With HSE06 on r2SCAN geometries, we obtain for an In atom (bonded to 4 O; to 5 O without the defect; 3.97 Å from the defect) at an O vacancy holding two H (charge +2; as one H on metal and a hydroxyl; the missing O was bonded to 2 Ga and 1 Zn; nearest metals Ga at 1.8 Å, Zn at 1.9 Å, Ga at 2.4 Å, In at 2.8 Å and Zn at 3.6 Å) in a-InGaZnO4 (cooling rate 270 K/ps) (remark: such values missed their lab check, which had only other elements; a learned potential made the glass; includes a lasting rearrangement of the glass) a ¹¹⁵In NQCC (C_Q) of -291 MHz.
With LAK on r2SCAN geometries, we obtain for an In atom (bonded to 5 O; 2.64 Å from the defect) at an O vacancy (charge +2; the missing O was bonded to 4 In; nearest metals In at 2.1 Å, In at 2.2 Å, In at 2.6 Å, In at 2.9 Å and In at 3.5 Å) in non-crystalline In–Ga–Zn oxide with [In]:[Ga]:[Zn] = 2:1:1 (remark: such values missed their lab check, which had only other elements; a learned potential made the glass) a ¹¹⁵In NQCC (C_Q) of -239 MHz.
Calculations on an In atom (bonded to 5 O; 3.75 Å from the defect) at an O vacancy holding one H (charge +1; as H on metal; the missing O was bonded to 2 In and 2 Ga; nearest metals In at 2.2 Å, Ga at 2.4 Å, Ga at 2.4 Å, In at 2.8 Å and Ga at 3.4 Å) in non-crystalline In-Ga oxide of metal composition In:Ga = 1:1 with HSE06 on r2SCAN geometries (remark: such values missed their lab check, which had only other elements; a learned potential made the glass; the sign means little, as η is near 1) yield a ¹¹⁵In NQCC (C_Q) of -287 MHz.
With LAK on r2SCAN geometries, we obtain for an In atom (bonded to 5 O; 3.78 Å from the defect) at an O vacancy (charge +2; the missing O was bonded to 3 In and 1 Zn; nearest metals In at 2.3 Å, In at 2.4 Å, In at 2.4 Å, Zn at 2.7 Å and Ga at 3.6 Å) in non-crystalline In–Ga–Zn oxide with [In]:[Ga]:[Zn] = 4:1:1 (remark: such values missed their lab check, which had only other elements; a learned potential made the glass; includes a lasting rearrangement of the glass) a ¹¹⁵In NQCC (C_Q) of 290 MHz.
Calculations on an In atom (bonded to 6 O; 2.56 Å from the defect) at interstitial H (charge +1; as a hydroxyl; nearest metals Ga at 2.3 Å, In at 2.6 Å, In at 2.8 Å, In at 3.0 Å and In at 3.0 Å) in amorphous In-Ga oxide (In:Ga = 3:1) with LAK on r2SCAN geometries (remark: such values missed their lab check, which had only other elements; a learned potential made the glass) yield a ¹¹⁵In NQCC (C_Q) of -184 MHz.
With DFT-r2SCAN, we obtain for an In atom (bonded to 5 O; 2.75 Å from the defect) at an O vacancy holding two H (charge 0; as two H on metals; the missing O was bonded to 1 In and 2 Ga; nearest metals Ga at 1.9 Å, In at 2.4 Å, In at 3.1 Å, Ga at 3.3 Å and Ga at 3.4 Å) in amorphous In-Ga oxide (In:Ga = 1:2) (remark: such values missed their lab check, which had only other elements; a learned potential made the glass; includes a lasting rearrangement of the glass) a ¹¹⁵In NQCC (C_Q) of 103 MHz and an asymmetry ηQ of the quadrupole coupling tensor of 0.87.
With DFT-r2SCAN, we obtain for an In atom (bonded to 5 O at 2.12 to 2.17 Å) in non-crystalline In–Ga–Zn oxide with [In]:[Ga]:[Zn] = 3:1:1 (defect-free, quenched sample 3) (remark: such values missed their lab check, which had only other elements; a learned potential made the glass) a ¹¹⁵In NQCC (C_Q) of 224 MHz and an asymmetry ηQ of the quadrupole coupling tensor of 0.37.
Calculations on an In atom (bonded to 5 O; 3.52 Å from the defect) at an O vacancy (charge +2; the missing O was bonded to 4 In; nearest metals In at 2.1 Å, In at 2.2 Å, In at 2.3 Å, In at 2.7 Å and In at 3.5 Å) in glassy In2O3 with LAK on r2SCAN geometries (remark: such values missed their lab check, which had only other elements; a learned potential made the glass; the structure isn't a minimum in HSE06; includes a lasting rearrangement of the glass) yield a ¹¹⁵In NQCC (C_Q) of 198 MHz.
Calculations on an In atom (bonded to 6 O; 3.67 Å from the defect) at an O vacancy holding one H (charge -1; as H on metal; the missing O was bonded to 2 In and 1 Zn; nearest metals In at 1.7 Å, In at 2.1 Å, Zn at 2.1 Å, In at 3.4 Å and In at 3.5 Å) in amorphous In-Ga-Zn oxide (In:Ga:Zn = 4:2:3) with LAK on r2SCAN geometries (remark: such values missed their lab check, which had only other elements; a learned potential made the glass; metals trap two of the electrons, and in HSE06 such forms are almost never as stable as charge +1; the sign means little, as η is near 1) yield a ¹¹⁵In NQCC (C_Q) of 89 MHz.
Calculations on an In atom (bonded to 6 O; 3.47 Å from the defect) at interstitial H (charge +1; as a hydroxyl; nearest metals Ga at 2.3 Å, Ga at 2.5 Å, Ga at 2.6 Å, In at 2.7 Å and In at 3.5 Å) in amorphous In-Ga-Zn oxide (In:Ga:Zn = 2:2:1) with HSE06 on r2SCAN geometries (remark: such values missed their lab check, which had only other elements; a learned potential made the glass; includes a lasting rearrangement of the glass) yield a ¹¹⁵In NQCC (C_Q) of -210 MHz.
With HSE06 on r2SCAN geometries, we obtain for an In atom (neighbours O at 2.10, 2.19, 2.22, 2.27 and 2.28 Å; H at 1.89 Å; nearest metal In at 3.24 Å; 1.89 Å from the defect) at an O vacancy holding two H (charge 0; as two H on metals; the missing O was bonded to 2 In and 2 Zn; nearest metals In at 2.2 Å, In at 2.2 Å, Zn at 2.6 Å, Zn at 3.1 Å and In at 3.7 Å) in non-crystalline In–Ga–Zn oxide with [In]:[Ga]:[Zn] = 2:1:2 (remark: such values missed their lab check, which had only other elements; a learned potential made the glass; the sign means little, as η is near 1) a ¹¹⁵In NQCC (C_Q) of -122 MHz and an asymmetry ηQ of the quadrupole coupling tensor of 0.90.
With DFT-r2SCAN, we obtain for an In atom (bonded to 6 O; 3.84 Å from the defect) at an O vacancy (charge +2; the missing O was bonded to 1 In, 1 Ga and 2 Zn; nearest metals Ga at 1.9 Å, In at 2.4 Å, Zn at 2.4 Å, Zn at 2.9 Å and Zn at 3.0 Å) in non-crystalline In–Ga–Zn oxide with [In]:[Ga]:[Zn] = 3:1:2 (remark: such values missed their lab check, which had only other elements; a learned potential made the glass; includes a lasting rearrangement of the glass) a ¹¹⁵In NQCC (C_Q) of -356 MHz and an asymmetry ηQ of the quadrupole coupling tensor of 0.72.
Calculations on an In atom (bonded to 4 O; to 5 O without the defect; 3.82 Å from the defect) at an O vacancy holding one H (charge -1; as H on metal; the missing O was bonded to 1 Ga and 2 Zn; nearest metals Ga at 1.5 Å, Zn at 1.7 Å, Zn at 1.8 Å, Zn at 2.7 Å and Ga at 3.3 Å) in non-crystalline In–Ga–Zn oxide with [In]:[Ga]:[Zn] = 1:3:6 with LAK on r2SCAN geometries (remark: such values missed their lab check, which had only other elements; a learned potential made the glass; metals trap two of the electrons, and in HSE06 such forms are almost never as stable as charge +1) yield a ¹¹⁵In NQCC (C_Q) of -279 MHz.
Calculations on an In atom (bonded to 5 O; 3.79 Å from the defect) at interstitial H (charge +1; as a hydroxyl; nearest metals Zn at 2.6 Å, Ga at 2.7 Å, Zn at 2.8 Å, Zn at 2.8 Å and In at 2.9 Å) in amorphous In-Ga-Zn oxide (In:Ga:Zn = 5:1:6) with LAK on r2SCAN geometries (remark: such values missed their lab check, which had only other elements; a learned potential made the glass) yield a ¹¹⁵In NQCC (C_Q) of 110 MHz.
Calculations on an In atom (bonded to 5 O at 2.02 to 2.23 Å) in amorphous In-Ga-Zn oxide (In:Ga:Zn = 10:1:1) (defect-free, quenched sample 1) with LAK on r2SCAN geometries (remark: such values missed their lab check, which had only other elements; a learned potential made the glass) yield a ¹¹⁵In NQCC (C_Q) of 187 MHz.
With r2SCAN with semicore states, we obtain for an In atom (bonded to 5 O at 2.03 to 2.16 Å) in non-crystalline In-Ga oxide of metal composition In:Ga = 2:1 (defect-free, quenched sample 2) (remark: such values missed their lab check, which had only other elements; a learned potential made the glass) a ¹¹⁵In NQCC (C_Q) of 316 MHz.